Computed values

[r2SCAN+rVV10] hydrogen-passivated Si(100)-2×1 surface with one H bonded to each dimer Si atom, reaction Si-H* + Al(OMe)3 → Si-Al(OMe)2* + MeOH (ligand exchange on a hydrogen-ended surface), 1.18 nm² cell (remark: not checked against measurements): activation energy from the adsorbed state = 0.89 eV, saddle-point energy relative to the reactant asymptote = 0.27 eV, reverse barrier from the adsorbed products = 0.88 eV, effective activation barrier E_eff (maximum height of any state above any preceding state, desorption included) = 1.27 eV
[rev-vdW-DF2//r2SCAN+rVV10] fivefold site of GaF3(01-12), reaction Ga(tfac)3* → Ga vacancy + Ga(tfac)3(g) (tfac = trifluoroacetylacetonate) at a top Ga atom (originally bonded to 5 F), 2.01 nm² cell (remark: not checked against measurements; a state may be metastable): ΔE_des of the etch product = 1.88 eV
[HSE06+D3(BJ)] O vacancy with 2 La in place of 2 Hf beside it near the interface of amorphous HfO2 on monolayer WS2, 1.1 Å into the amorphous HfO2 from interface 1 (remark: one site in one model): net spin magnetic moment in charge state 0 = 0.00 μB
[HSE06 + one-dimensional multiphonon theory] rutile SnO2 (P42/mnm), Co on Sn's site, net spin 1 μB at charge 0 and 2 μB at charge -1, in a metastable form at charge -1 (remark: a lower electronic state was found; from an extrapolated curve; such values missed their lab check badly, and real capture can be far faster): electron-capture cross section of the 0 charge state at 300 K, direct multiphonon process = 4.2e-16 cm², electron-capture cross section of the 0 charge state at 150 K, direct multiphonon process = 5.2e-16 cm², electron-capture cross section of the 0 charge state at 450 K, direct multiphonon process = 3.7e-16 cm², electron capture coefficient Cn at 300 K by direct multiphonon capture, initial charge state 0 = 1e-08 cm³/s, activation energy of the electron capture cross-section near 300 K, charge state 0 = -0.01 eV
[rev-vdW-DF2] NH2 on Mo(321) with 3.6 preadsorbed N(CH3)2 per nm², 1.11 nm² cell: net charge of the adsorbed species by Bader analysis = -0.49 e, ΔΦ (after minus before adsorption) = -0.13 eV, highest harmonic vibrational frequency of the adsorbate = 3382 1/cm
[optB86b-vdW on r2SCAN geometries] Nb2N (P-31m, no. 162), Ti diffusion via vacancies, on Nb's site, paired with a vacancy of Nb (remark: not checked against measurements): solute–vacancy binding enthalpy at 0 K (positive when the pair is bound) = -0.01 eV
[HISS] interstitial O near the interface of SiO2 on 4H-SiC(11-20), 0.0 Å into the amorphous SiO2 from interface 1, bonded to 3 Si at charge +2, bonded to 2 Si at charge -2 (remark: one site in one model; includes a wider rearrangement of the stack; the defect moves or rebonds away from this site; its depth differs with its charge; the same calculation in HSE06 missed its lab check): effective correlation energy U for defect charge q = +1 = -0.72 eV, effective correlation energy U for defect charge q = 0 = 3.09 eV
[transition-state theory with Eckart tunneling on r2SCAN-D4//ωB97X-D3(BJ)] gas-phase reaction Hf(CH3O)(MeCp)2(CH3) + cyclo[OSiH2OSiH2] → Hf(OSiH2OSiH2(cyclo[C(CH3)CHCHCHCH]))(CH3O)(MeCp)(CH3), second reactant: a molecular model of a siloxane ring of two Si; surface modeled: silica (remark: not checked against measurements): log10 rate constant (cm3 molecule-1 s-1, 100 °C, high-P limit) = -23.6, log10 rate constant (cm3 molecule-1 s-1, 200 °C, high-P limit) = -21.8, log10 rate constant (cm3 molecule-1 s-1, 300 °C, high-P limit) = -20.7, log10 rate constant (cm3 molecule-1 s-1, 400 °C, high-P limit) = -19.8
[HSE] InP, Sb-for-In substitution, net spin 1 μB at charge +1 and 0 μB at charge 0 (remark: such values missed their lab check): ΔE_rel at q = +1, initial geometry q = 0 = 0.19 eV, S (q = +1, from the q = 0 geometry) = 8.7, 1D effective phonon energy ħΩ, charge +1, +1/0 CCD = 20 meV, ΔE_rel at q = 0, initial geometry q = +1 = 0.19 eV, S (q = 0, from the q = +1 geometry) = 8.6, 1D effective phonon energy ħΩ, charge 0, +1/0 CCD = 20 meV
[HSE] rutile GeO2, vanadium-for-Ge substitution, net spin 1 μB at charge 0 and 2 μB at charge -1 (remark: such barriers missed their lab check, and real ones can be far lower): classical e⁻ capture barrier (CCD curve crossing, q_initial = 0) = 0.01 eV, Eb (Marcus), electron capture, q = 0 = 0.01 eV, classical barrier to hole trapping by the defect in charge state -1, from configuration-coordinate curves = 0.93 eV, nonradiative hole capture barrier in the Marcus approximation, charge state -1 before capture = 0.90 eV
[HSE06 on r2SCAN geometries] amorphous Ga-Zn oxide (Ga:Zn = 2:1), O atom (bonded to 2 Ga and 1 Zn; 3.86 Å from the defect) at an O vacancy holding two H (charge +2; as one H on metal and a hydroxyl; the missing O was bonded to 2 Ga and 1 Zn; nearest metals Ga at 1.7 Å, Zn at 2.0 Å, Ga at 2.5 Å, Zn at 2.9 Å and Ga at 3.1 Å) (remark: such values missed their lab check; a learned potential made the glass; includes a lasting rearrangement of the glass): ¹⁷O C_Q = 5.50 MHz
[r2SCAN+rVV10] Hf0.25Zr0.75O2:La (12.5 cat%) in the monoclinic P21/c phase with compensating V_O on 3.12% of sites, stress-free, one quasi-random Zr21Hf7La4O62 cell: effective number of nearest neighbors of O = 3.3, average bond length of O = 2.149 Å
[r2SCAN+rVV10 on rescaled r2SCAN geometries] TiSi2 (Cmcm), S migration by the interstitial mechanism, on the way S takes a site of Si and pushes that atom out (remark: not checked against measurements; an unconverged hop may be higher): activation energy for migration in the (010) plane neglecting zero-point energy = 0.86 eV, migration energy Em within the (010) plane including r2SCAN ZPE = 0.83 eV
[B3LYP-D4/C-PCM with 12 explicit outer waters] aqueous [PbBr(H2O)4]⁺ ion, roughly square pyramidal, singlet: average Pb–Br bond length = 2.922 Å, mean Pb–O(water) bond distance = 2.658 Å, total number of HBs donated to the outer solvating waters = 8, number of H-bonds accepted by the solute from the outer waters = 5
[r2SCAN+rVV10//rev-vdW-DF2] AlH(CH3) adsorbed on Al-terminated RuAl(100) precovered with 2.5 acac per nm², 1.61 nm² cell, acac: acetylacetonate (remark: the same calculation in rev-vdW-DF2 missed its lab check on clean surfaces): energy of formation from Al(s) and CH4(g) = -0.89 eV
[LAK on r2SCAN geometries] non-crystalline In–Ga–Zn oxide with [In]:[Ga]:[Zn] = 5:1:6, O atom (bonded to 1 In and 3 Zn; 3.14 Å from the defect) at interstitial H (charge -1; as H on metal; nearest metals Zn at 1.6 Å, Zn at 1.9 Å, In at 2.0 Å, Zn at 2.2 Å and In at 3.4 Å) (remark: such values missed their lab check; a learned potential made the glass; usually not the lowest form at this charge; the sign means little, as η is near 1): ¹⁷O C_Q = -1.77 MHz